| Compound | Space group | Case | Method | Remark | Result |
|---|---|---|---|---|---|
| Ta₄N₅ (tantalum nitride) | I4/m, #87 | point defect Ga_Ta | RPBE on r2SCAN geometries | not checked against measurements | solution energy (against bulk Ga and bulk Ta) 3.07 eV |
| W | Pm-3n | interstitial Fe | RPBE on r2SCAN geometries | not checked against measurements | solution energy (against bulk Fe) 4.62 eV |
| IrSi | Pnma | Mg on Si's site | PBEsol on r2SCAN geometries | not checked against measurements | solution energy (against bulk Mg and bulk Si) 1.68 eV |
| an extra Ir atom in amorphous GeSe2 | - | charge +1, Fermi level at mid-gap, mean over cells' lowest sites | PBEsol on r2SCAN geometries | not checked against measurements; a learned potential made the glass; the guest binds to a flaw of the glass in some cells | solution energy (against bulk Ir) -0.50 eV; solution energy (against a free Ir atom) -8.88 eV |
| TiAlN2 | I41/amd | interstitial Cl, most stable site, Cl takes a site of N and pushes that atom out, Cl next to 3 Al and 3 Ti and 5 N, host N displaced off the lattice sites, Cl taken from HCl with release of H2 | r2SCAN | not checked against measurements; the small cell strains the interstitial, raising its energy | solution energy (without zero-point energy) 8.49 eV; solution energy (with zero-point energy) 8.51 eV |
| TiC (titanium carbide) | Fm3̄m, #225 | point defect Be_C | optB86b-vdW on r2SCAN geometries | not checked against measurements | solution energy (against bulk Be and diamond) 2.81 eV |
| MoSi₂ (molybdenum silicide) | I4/mmm, #139 | point defect Nb_Si, chemical potentials bounded by the elemental phases or spontaneous vacancy formation, competing compounds not considered | r2SCAN | not checked against measurements; may not be converged with the cell's size | solution energy (Mo-rich, Nb from bulk Nb) 1.77 eV; solution energy (Si-rich, Nb from bulk Nb) 2.48 eV |
| interstitial Be atom in porous organosilicate glass (SiCOH) with two methyls per three Si atoms | - | +1 charge state, Fermi level at the middle of the gap, averaged over supercells using the most stable site in each | r2SCAN+rVV10 on r2SCAN geometries | not checked against measurements; the glass is a bond-switching model | solution energy (against bulk Be) 1.94 eV; solution energy (against a free Be atom) -1.94 eV |
| amorphous MgAl2O4 | - | one Ar atom, at one cell's lowest site, centred 2.61 Å from the nearest atom of the undisturbed glass, closest contact Ar to O 2.78 Å | r2SCAN on r2SCAN+rVV10 geometries | not checked against measurements; a learned potential made the glass | solution energy (from the free gas, negative if bound) 0.83 eV |
| Ti₂N (titanium nitride) | P4₂/mnm, #136 | point defect In_N | r2SCAN | not checked against measurements | solution energy (against bulk In and N2) 10.24 eV |
| zinc interstitial in amorphous Si₂N₂O | - | total cell charge 0, mean over cells of the lowest-energy site | PBEsol on r2SCAN geometries | not checked against measurements; a learned potential made the glass; the guest binds to a flaw of the glass in some cells; the glass settled further in some cells | solution energy (against bulk Zn) 0.89 eV; solution energy (against a free Zn atom) -0.70 eV |
| Ta2N | P-31m | interstitial Mo | r2SCAN | not checked against measurements | solution energy (against bulk Mo) 7.23 eV |
| WSi₂ (tungsten silicide) | I4/mmm, #139 | point defect Bi_W | RPBE on r2SCAN geometries | not checked against measurements; may not be converged with the cell's size | solution energy (against bulk Bi and bulk W) 7.50 eV |
| NbSi₂ (niobium silicide) | P6₂22, #180 | point defect Bi_Si | optB86b-vdW on r2SCAN geometries | not checked against measurements | solution energy (against bulk Bi and bulk Si) 2.79 eV |
| Ni₂Si (nickel silicide) | Pnma, #62 | point defect Reᵢ | optB86b-vdW on r2SCAN geometries | not checked against measurements; it pushes an atom of Ni off its site | solution energy (against bulk Re) 3.80 eV |
| Ti5Si3 | P63/mcm | Br trapped at a vacancy of Ti, the lowest of the inequivalent Ti sites, Br next to 5 Ti and 3 Si, including the vacancy's formation, Br taken from HBr with release of H2, removed Ti referred to the pure element | r2SCAN | not checked against measurements | solution energy (without zero-point energy) 2.82 eV; solution energy (with zero-point energy) 2.82 eV |